Computed values

a-InGaZnO (In:Ga:Zn = 1:3:6), Zn atom (bonded to 4 O; 3.77 Å from the defect) at an O vacancy (charge 0; the missing O was bonded to 1 Ga and 2 Zn; nearest metals Zn at 1.3 Å, Ga at 1.6 Å, Ga at 2.8 Å, Zn at 2.9 Å and Zn at 3.4 Å) | HSE06 on r²SCAN geometries (remark: such values missed their lab check; a learned potential made the glass; the sign means little, as η is near 1) | ⁶⁷Zn C_Q -18.3 MHz
amorphous Ga-Zn-O with Ga:Zn = 1:2, Zn atom (bonded to 4 O; 3.95 Å from the defect) at an O vacancy (charge 0; the missing O was bonded to 3 Ga; nearest metals Ga at 1.4 Å, Ga at 1.7 Å, Ga at 2.4 Å, Zn at 3.4 Å and Zn at 3.7 Å) | HSE06 on r²SCAN geometries (remark: such values missed their lab check; a learned potential made the glass; includes a lasting rearrangement of the glass) | ⁶⁷Zn C_Q 31.7 MHz
a-InGaZnO (In:Ga:Zn = 5:1:6), Zn atom (bonded to 4 O; 3.71 Å from the defect) at an O vacancy (charge +2; the missing O was bonded to 1 In and 3 Zn; nearest metals Zn at 2.2 Å, In at 2.3 Å, Zn at 2.3 Å, Zn at 2.9 Å and Zn at 3.7 Å) | HSE06 on r²SCAN geometries (remark: such values missed their lab check; a learned potential made the glass; includes a lasting rearrangement of the glass) | ⁶⁷Zn C_Q -22.2 MHz
amorphous In-Zn-O with In:Zn = 2:1, Zn atom (bonded to 4 O; 3.59 Å from the defect) at interstitial H (charge -1; as H on metal; nearest metals Zn at 1.6 Å, Zn at 1.7 Å, In at 2.9 Å, In at 3.3 Å and Zn at 3.6 Å) | r2SCAN meta-GGA (remark: such values missed their lab check; a learned potential made the glass; usually not the lowest form at this charge; includes a lasting rearrangement of the glass) | ⁶⁷Zn C_Q 21.5 MHz | electric-field-gradient (EFG) asymmetry η 0.68
amorphous In-Zn-O with In:Zn = 1:3, Zn atom (with a share of the trapped electrons; neighbours O at 1.96 and 1.98 Å; nearest metal Zn at 2.53 Å; 1.5 Å from the defect) at an O vacancy (charge 0; the missing O was bonded to 4 Zn; nearest metals Zn at 1.2 Å, Zn at 1.5 Å, Zn at 2.6 Å, Zn at 3.0 Å and Zn at 3.0 Å) | LAK on r²SCAN geometries (remark: such values missed their lab check; a learned potential made the glass; it may ionize in a larger cell; includes a lasting rearrangement of the glass) | ⁶⁷Zn C_Q 40.5 MHz | electric-field-gradient (EFG) asymmetry η 0.31
a-InGaZnO (In:Ga:Zn = 1:2:1), Zn atom (bonded to 6 O at 1.99 to 2.36 Å), defect-free, melt-quenched sample 7 | LAK on r²SCAN geometries (remark: such values missed their lab check; a learned potential made the glass) | ⁶⁷Zn C_Q -21.9 MHz
amorphous In-Zn-O with In:Zn = 1:5, Zn atom (neighbours O at 1.94, 2.02, 2.03 and 2.15 Å; nearest metal Zn at 2.84 Å; 2.38 Å from the defect) at interstitial H (charge +1; as a hydroxyl; nearest metals Zn at 2.2 Å, Zn at 2.4 Å, Zn at 2.6 Å, Zn at 2.7 Å and In at 2.8 Å) | LAK on r²SCAN geometries (remark: such values missed their lab check; a learned potential made the glass) | ⁶⁷Zn C_Q 19.1 MHz | electric-field-gradient (EFG) asymmetry η 0.42
amorphous Ga-Zn-O with Ga:Zn = 1:5, Zn atom (bonded to 3 O; to 4 O without the defect; 2.44 Å from the defect) at an O vacancy (charge 0; the missing O was bonded to 1 Ga and 3 Zn; nearest metals Zn at 1.6 Å, Ga at 1.6 Å, Zn at 2.4 Å, Zn at 2.4 Å and Ga at 3.2 Å) | r2SCAN meta-GGA (remark: such values missed their lab check; a learned potential made the glass) | ⁶⁷Zn C_Q 46.3 MHz | electric-field-gradient (EFG) asymmetry η 0.26
amorphous Ga-Zn oxide (Ga:Zn = 2:1), Zn atom (bonded to 4 O; 2.45 Å from the defect) at interstitial H (charge -1; as a hydroxyl; nearest metals Ga at 2.4 Å, Zn at 2.4 Å, Zn at 2.5 Å, Ga at 3.0 Å and Ga at 3.4 Å) | LAK on r²SCAN geometries (remark: such values missed their lab check; a learned potential made the glass; metals trap two of the electrons; includes a lasting rearrangement of the glass) | ⁶⁷Zn C_Q 23.3 MHz
a-InGaZnO (In:Ga:Zn = 1:4:1), Zn atom (bonded to 5 O; 3.83 Å from the defect) at interstitial H (charge -1; as H on metal; nearest metals Ga at 1.6 Å, Zn at 1.8 Å, Ga at 2.8 Å, Ga at 2.9 Å and In at 3.1 Å) | HSE06 on r²SCAN geometries (remark: such values missed their lab check; a learned potential made the glass; usually not the lowest form at this charge; includes a lasting rearrangement of the glass) | ⁶⁷Zn C_Q 18.8 MHz
a-InGaZnO (In:Ga:Zn = 5:1:3), Zn atom (bonded to 4 O; 2.65 Å from the defect) at interstitial H (charge -1; as a hydroxyl; nearest metals Zn at 2.6 Å, In at 2.6 Å, Ga at 2.6 Å, Zn at 2.6 Å and Ga at 2.7 Å) | LAK on r²SCAN geometries (remark: such values missed their lab check; a learned potential made the glass; it may ionize in a larger cell; metals trap two of the electrons, and in HSE06 such forms are almost never as stable as charge +1; includes a lasting rearrangement of the glass) | ⁶⁷Zn C_Q 24.7 MHz
a-InGaZnO (In:Ga:Zn = 1:1:2), Zn atom (neighbours O at 2.00, 2.07, 2.15 and 2.34 Å; H at 1.64 Å; nearest metal In at 3.02 Å; 1.64 Å from the defect) at an O vacancy holding one H (charge -1; as H on metal; the missing O was bonded to 1 In and 3 Zn; nearest metals Zn at 1.7 Å, In at 1.8 Å, Zn at 2.2 Å, Zn at 2.5 Å and Zn at 3.5 Å) | r2SCAN meta-GGA (remark: such values missed their lab check; a learned potential made the glass; it may ionize in a larger cell; metals trap two of the electrons, and in HSE06 such forms are almost never as stable as charge +1) | ⁶⁷Zn C_Q -18.1 MHz | electric-field-gradient (EFG) asymmetry η 0.38
amorphous In-Ga-Zn oxide (In:Ga:Zn = 2:1:3), Zn atom (bonded to 4 O; 3.28 Å from the defect) at an O vacancy holding one H (charge +1; as H on metal; the missing O was bonded to 3 In and 1 Zn; nearest metals In at 2.0 Å, Zn at 2.3 Å, In at 2.4 Å, In at 2.5 Å and Zn at 2.8 Å) | r2SCAN meta-GGA (remark: such values missed their lab check; a learned potential made the glass; the sign means little, as η is near 1) | ⁶⁷Zn C_Q 24.0 MHz | electric-field-gradient (EFG) asymmetry η 0.96
amorphous In-Ga-Zn oxide (In:Ga:Zn = 2:1:2), Zn atom (bonded to 5 O; 3.24 Å from the defect) at an O vacancy (charge 0; the missing O was bonded to 2 In, 1 Ga and 1 Zn; nearest metals Zn at 1.5 Å, Ga at 1.6 Å, In at 2.7 Å, In at 2.7 Å and Zn at 3.2 Å) | HSE06 on r²SCAN geometries (remark: such values missed their lab check; a learned potential made the glass) | ⁶⁷Zn C_Q -5.6 MHz
amorphous In-Zn-O with In:Zn = 1:2, Zn atom (bonded to 4 O; 2.78 Å from the defect) at an O vacancy (charge +2; the missing O was bonded to 2 In and 2 Zn; nearest metals In at 2.2 Å, Zn at 2.2 Å, In at 2.3 Å, Zn at 2.8 Å and Zn at 3.4 Å) | LAK on r²SCAN geometries (remark: such values missed their lab check; a learned potential made the glass) | ⁶⁷Zn C_Q 26.2 MHz
amorphous Ga-Zn-O with Ga:Zn = 1:1, Zn atom (bonded to 4 O at 1.92 to 2.13 Å), defect-free, melt-quenched sample 6 | LAK on r²SCAN geometries (remark: such values missed their lab check; a learned potential made the glass) | ⁶⁷Zn C_Q 32.3 MHz
amorphous In-Zn-O with In:Zn = 1:1, Zn atom (bonded to 4 O at 1.95 to 1.99 Å), defect-free, melt-quenched sample 5 | LAK on r²SCAN geometries (remark: such values missed their lab check; a learned potential made the glass) | ⁶⁷Zn C_Q 12.6 MHz
amorphous In-Ga-Zn oxide (In:Ga:Zn = 4:2:3), Zn atom (bonded to 4 O and 1 H; to 4 O without the defect; 1.75 Å from the defect) at an O vacancy with one H 2.8 Å away (charge -1; as H on metal; the missing O was bonded to 3 In; the metals nearest to the vacant site are In at 1.9 Å, In at 2.0 Å, In at 2.5 Å, In at 3.1 Å and In at 3.2 Å) | r2SCAN meta-GGA (remark: such values missed their lab check; a learned potential made the glass; metals trap two of the electrons, and in HSE06 such forms are almost never as stable as charge +1) | ⁶⁷Zn C_Q 20.2 MHz | electric-field-gradient (EFG) asymmetry η 0.67
a-InGaZnO (In:Ga:Zn = 3:1:1), Zn atom (bonded to 4 O; 2.25 Å from the defect) at interstitial H (charge +1; as a hydroxyl; nearest metals Zn at 2.2 Å, In at 2.4 Å, In at 2.6 Å, Ga at 2.6 Å and In at 2.9 Å) | r2SCAN meta-GGA (remark: such values missed their lab check; a learned potential made the glass) | ⁶⁷Zn C_Q 21.4 MHz | electric-field-gradient (EFG) asymmetry η 0.73
a-InGaZnO (In:Ga:Zn = 3:2:1), Zn atom (bonded to 4 O; 3.80 Å from the defect) at an O vacancy holding one H (charge -1; as H on metal; the missing O was bonded to 2 In, 1 Ga and 1 Zn; nearest metals Ga at 2.1 Å, In at 2.1 Å, Zn at 2.5 Å, In at 2.5 Å and In at 3.6 Å) | LAK on r²SCAN geometries (remark: such values missed their lab check; a learned potential made the glass; metals trap two of the electrons, and in HSE06 such forms are almost never as stable as charge +1; includes a lasting rearrangement of the glass) | ⁶⁷Zn C_Q 36.4 MHz
a-InGaZnO (In:Ga:Zn = 1:1:4), Zn atom (bonded to 4 O; 3.41 Å from the defect) at interstitial H (charge -1; as H on metal; nearest metals Zn at 1.6 Å, Zn at 1.8 Å, Zn at 2.7 Å, Zn at 3.0 Å and Ga at 3.1 Å) | LAK on r²SCAN geometries (remark: such values missed their lab check; a learned potential made the glass; usually not the lowest form at this charge) | ⁶⁷Zn C_Q -22.3 MHz
amorphous In-Zn-O with In:Zn = 5:1, Zn atom (neighbours O at 1.96, 2.05, 2.12 and 2.30 Å; H at 1.74 Å; nearest metal Zn at 2.82 Å; 1.74 Å from the defect) at an O vacancy holding one H (charge +1; as H on metal; the missing O was bonded to 2 In and 1 Zn; nearest metals Zn at 1.9 Å, In at 2.2 Å, In at 2.5 Å, Zn at 3.2 Å and In at 3.2 Å) | HSE06 on r²SCAN geometries (remark: such values missed their lab check; a learned potential made the glass) | ⁶⁷Zn C_Q -12.9 MHz | electric-field-gradient (EFG) asymmetry η 0.56
amorphous InGaZnO4, Zn atom (bonded to 4 O; 2.55 Å from the defect) at an O vacancy with one H 2.2 Å away (charge -1; as H on metal; the missing O was bonded to 1 In, 1 Ga and 1 Zn; the metals nearest to the vacant site are In at 1.6 Å, Ga at 1.7 Å, Zn at 2.5 Å, Zn at 2.7 Å and Ga at 3.7 Å) | HSE06 on r²SCAN geometries (remark: such values missed their lab check; a learned potential made the glass; metals trap two of the electrons, and in HSE06 such forms are almost never as stable as charge +1) | ⁶⁷Zn C_Q 35.2 MHz
a-InGaZnO (In:Ga:Zn = 4:1:1), Zn atom (bonded to 5 O at 1.94 to 2.41 Å), defect-free, melt-quenched sample 5 | r²SCAN with semicore states (remark: such values missed their lab check; a learned potential made the glass) | ⁶⁷Zn C_Q -14.1 MHz